{"formula": "NaGaCl3Br", "sg": "Cm", "xc": "PBEsol", "remark": "doubtful", "hole conductivity effective mass (directional harmonic mean) [mₑ]": 1.986}
{"formula": "SbIn3S6", "sg": "P21/m", "xc": "r2SCAN", "hole conductivity effective mass (directional harmonic mean) [mₑ]": 2.766}
{"formula": "alpha-bismuth(III) selenide", "case": "+3% uniaxial strain along [1-100]", "xc": "HSE06+D3", "calculated Eg [eV]": 0.82, "experiment": "unstrained Bi2Se3 (tetradymite, R-3m): band gap 0.27 eV (298 K)"}
{"formula": "La4Al2O", "sg": "I4/mmm", "case": "on the lattice of La4In2O", "xc": "HSE06", "calculated Eg [eV]": 0.00}
{"formula": "C6H18Cr2N12", "sg": "R-3", "case": "at 4 GPa", "xc": "r²SCAN+rVV10", "ΔV/V0 [%]": -13.26}
{"formula": "NaCaLuH6", "sg": "P-6", "case": "+1.6% biaxial strain in the (11-20) plane, other dimensions held", "xc": "r2SCAN", "strain-induced change in total energy [meV per atom]": 1.855, "average in-plane stress (tensile positive) [GPa]": 2.033}
{"formula": "ZrFeRhGa", "sg": "F-43m", "xc": "PBEsol+SOC", "electronic density of states near the Fermi level (within about 0.2 eV) [states/eV per atom]": 0.168, "mean Fermi velocity ⟨vF⟩ [10⁵ m/s]": 2.788}
{"formula": "GeTe2", "sg": "Pa-3", "xc": "r2SCAN", "ρ [g cm⁻³]": 5.817, "mean NN distance [Å]": 2.864, "a-axis length [Å]": 7.207, "mean distance d_avg of the 6 nearest atoms from the Ge site [Å]": 3.022}
{"formula": "In3GaTe4", "sg": "P3m1", "xc": "LDA", "remark": "doubtful: the gap is so narrow that the bands may be crossed or inverted", "calculated Eg [eV]": 0.08}
{"formula": "MnNi5", "sg": "P-62m", "xc": "PBEsol", "stiffness matrix element C13 [GPa]": 120.2, "stiffness matrix element C33 [GPa]": 397.2, "stiffness matrix element C44 [GPa]": 74.15, "largest single-site spin moment (m_max) [Bohr magnetons]": 2.906, "isotropic Poisson ratio (VRH)": 0.305, "polycrystalline longitudinal elastic wave velocity vl [km s⁻¹]": 5.959}
{"formula": "Li2TeI6", "sg": "R-3", "xc": "LDA (VWN)", "electron effective mass [mₑ]": 1.01}
{"formula": "Ba2ZnO3", "sg": "P-3m1", "xc": "PBEsol", "ρ [g cm⁻³]": 6.559, "mean NN distance [Å]": 2.494, "a-axis length [Å]": 3.615, "length of lattice vector c [Å]": 8.683, "mean distance d_avg of the 6 nearest atoms from the Ba site [Å]": 2.656}
{"formula": "PtFe6Ni7", "sg": "P4/mmm", "case": "at 1.5 GPa", "xc": "r2SCAN", "mean atomic volume [Å3/atom]": 11.4}
{"formula": "In4NSb3", "sg": "I222", "case": "at 4 GPa", "xc": "r2SCAN", "calculated Eg [eV]": 0.00}
{"formula": "C4H8I4Sn", "sg": "P-42_1c", "case": "at 4.5 GPa", "xc": "DD-RSH-CAM", "calculated Eg [eV]": 4.94}
{"formula": "BaGd2Se3", "sg": "C2/m", "case": "+1.6% biaxial strain in the (100) plane, other dimensions held", "xc": "MACE-MPA-0 (machine-learned potential)", "strain-induced change in total energy [meV per atom]": 5.899, "average in-plane stress (tensile positive) [GPa]": 2.011}
{"formula": "C10H4Cl2N4Se4", "sg": "P21/c", "xc": "r²SCAN+D3(BJ)", "hole conductivity effective mass (directional harmonic mean) [mₑ]": 1.648}
{"formula": "Nb7Ge", "sg": "Pm-3", "xc": "PBEsol", "min. optical phonon freq. at Γ (imag. as negative) [cm⁻¹]": 122.7}
{"formula": "InBiSb2S3Te3", "sg": "Cm", "case": "Cm order with 100% unlike pairs", "xc": "PBE0", "median optical excitation energy [eV]": 3.364}
{"formula": "Ti2InN", "sg": "P63/mmc", "case": "+0.8% biaxial strain in the (10-10) plane", "xc": "r2SCAN", "mean atomic volume [Å3/atom]": 14.5}
{"formula": "NaZnCdInS4", "sg": "P1", "case": "P1 order with 60% unlike pairs", "xc": "PBEsol", "remark": "doubtful: it relaxed to a cell whose proportions differ from the given one's by over 8%", "formation energy [eV atom⁻¹]": -0.73}
{"formula": "Rb4BeAsP", "sg": "Cm", "xc": "PBEsol", "polycrystalline shear modulus in the Voigt-Reuss-Hill approximation [GPa]": 7.41, "E_VRH [GPa]": 19.28, "highest Γ-point phonon frequency of the simulation cell [cm⁻¹]": 814.0, "energy relative to the ordered R3m structure [meV per atom]": -0.562, "isotropic Poisson ratio (VRH)": 0.300, "polycrystalline longitudinal elastic wave velocity vl [km s⁻¹]": 2.943}
{"formula": "Ag3Au3In2", "sg": "C2", "case": "+3% biaxial strain in the (001) plane, other dimensions held", "xc": "r2SCAN", "average in-plane stress (tensile positive) [GPa]": 5.423}
{"formula": "MgCe2FeO6", "sg": "C2/m", "case": "at 6 GPa", "xc": "PBEsol", "mean atomic volume [Å3/atom]": 11.2}
{"formula": "TiWO5", "sg": "Pmc2_1", "xc": "PET-OMAD-S (machine-learned potential)", "mean atomic volume [Å3/atom]": 15.9}
{"formula": "plutonium monosulfide (PuS)", "sg": "P6_3/mmc", "case": "started as NiAs type", "xc": "SOGGA", "net spin moment [μB per atom]": 2.83}
{"formula": "HfTiPd2Ni2Al2", "sg": "Pmn2_1", "case": "-1% biaxial strain in the (001) plane", "xc": "r2SCAN", "longest Al–X distance (X = first-shell neighbor) [Å]": 3.126, "strain along the (001) plane normal [%]": 1.622}
{"formula": "gallium ferrite (FeGaO3)", "sg": "P6_3/mmc", "case": "spins parallel", "xc": "LDA+U", "calculated Eg [eV]": 1.61, "experiment": "FeGaO3 (Pna21): band gap 2.7 eV (approximate value, photocatalyst sample)"}
{"formula": "MgHfPtZn", "sg": "P42/mmc", "case": "+3.6% biaxial strain in the (001) plane", "xc": "PBEsol", "electronic density of states near the Fermi level (within about 0.2 eV) [states/eV per atom]": 0.432, "average in-plane stress (tensile positive) [GPa]": 3.814}
{"formula": "Cd3SbCl3", "sg": "Pm-3m", "case": "on the lattice of Cd3SbBr3", "xc": "optB88-vdW", "calculated Eg [eV]": 0.00}
{"formula": "Sr2OTe", "sg": "P4/nmm", "xc": "MS2", "median optical excitation energy [eV]": 5.830}
{"formula": "CsMnBiCl6", "sg": "P312", "xc": "LDA", "remark": "doubtful", "hole conductivity effective mass (directional harmonic mean) [mₑ]": 3.641}